DFT results

| Formula | Symmetry | Case | Method | Remark | Result |
|---|---|---|---|---|---|
| AlHF2 adsorbed on Al-terminated NiAl(100) | - | - | optB88-vdW//rev-vdW-DF2 | the same calculation in rev-vdW-DF2 missed its lab check on binding energies | adsorption free energy in the harmonic approximation at 200 °C and 10 Pa -1.26 eV; adsorption free energy in the harmonic approximation at 300 °C and 10 Pa -1.00 eV; adsorption free energy in the harmonic approximation at 400 °C and 10 Pa -0.74 eV |
| pristine rhodium (111) substrate | - | C atom (bonded to 3 H and Si; one of 2 alike) of intact adsorbed SiMe2Cl2, coverage = 1.01/nm2 | RPBE ΔSCF on r2SCAN+rVV10 geometries | its lab check passed, but had no case like this; at best metastable, as a reacted form is lower; the hole is probably overscreened in this small cell | E_B(C 1s) (E_F = 0, calibrated to one experimental line) 284.59 eV |
| otherwise unpassivated GaAs(110) surface | - | reaction C(CH3)3* → H* + CH2C(CH3)2(g) (β-hydride elimination; the group's β H atom goes to the Ga atom that bore the alkyl) at two bonded surface atoms (Ga-C(CH3)3 and bare As), 1.35 nm² supercell | r2SCAN+rVV10 | the saddle covers only a later part of the step; the surface rearranged as it relaxed | transition-state interatomic distance of the H–Ga bond made in the reaction 1.62 Å; R(C-H) in the transition-state geometry, bond broken 1.99 Å; TS bond length of the shorter of the two Ga–C bonds that are cleaved 3.48 Å; R(Ga-C) in the transition-state geometry, longer of the two bonds broken 4.10 Å; lower bound on the size of the imaginary frequency along the reaction coordinate at the TS 248 cm⁻¹ |
| 4H-SiC | P63mc | F on C's site next to a vacancy of C, on the quasi-cubic site of C and the quasi-cubic site of C, net spin 0 μB at charge +1 and 1 μB at charge 0, in a metastable form at charge +1 | HSE06 | one vibration describes it poorly; such values missed their lab check | Huang–Rhys factor for lattice relaxation after the charge-state change 0 → +1, evaluated in charge state +1 19; effective phonon energy at charge +1, +1/0 configuration coordinate 28 meV; Huang–Rhys factor for lattice relaxation after the charge-state change +1 → 0, evaluated in charge state 0 13; effective phonon energy at charge 0, +1/0 configuration coordinate 37 meV; FWHM at 0 K of the luminescence from electron capture by a centre of charge +1 0.26 eV; full width at half maximum of the emission band at 0 K for hole capture at charge 0 0.32 eV |
| hydroxylated α-Al2O3(0001), with 15.3 bridging OH per nm² | - | band of the antisymmetric Hf-O stretch of O bonded to two Al and Hf (mixed with the skeletal bend at Al bonded to six O; the higher in wavenumber of 2 such; one mode per cell) at the reacting site after the step O-H* + (O)2HfCl2* → (O)3HfCl* + HCl (earlier: HfCl4 binds at O-H and loses Cl as HCl, then the grafted group loses Cl as HCl to another O-H), 1.4 nm² cell | PBEsol | the product may have lower forms | mean internuclear distance r of the bonds taking part in the stretch 1.914 Å |
| EtCOOH adsorbed on bare monoclinic HfO2(-111) | - | molecularly adsorbed at 0.76 per nm² | r2SCAN+rVV10 | at best metastable, as a reacted form is lower in r2SCAN+rVV10; a bond of the surface opens | E_ad (negative values indicate attraction to the surface) -2.06 eV |
| otherwise H-terminated InN(0001) | - | reaction CH3* + H* → CH4(g) (recombinative desorption) at two neighbouring top atoms (In-CH3 and In-H), 0.75 ML H coverage, 1.30 nm² surface cell | RPBE//r2SCAN+rVV10 | not checked against measurements | reaction energy including product desorption -0.13 eV |
| adsorbed Bi5 cluster on the basal plane of monolayer 1T-PtSe2 | - | lowest-energy structure found, unreacted with the surface | PBEsol | the same calculation in r2SCAN+rVV10 missed its lab check | energy gain per atom on clustering of isolated adatoms (positive if clustering is favorable) 1.59 eV; E_(N−1) + E_1 − E_N (adsorbed clusters and isolated adatom) 1.36 eV; E_b/n relative to isolated gas-phase atoms (positive = bound) 2.47 eV; fragmentation energy into adsorbed clusters of 3 and 2 atoms 1.97 eV |